When the (100) PbAl surface [C2/m, #12] (10.6 Å slab) is calculated with PBEsol, the electron work function is 3.96 eV.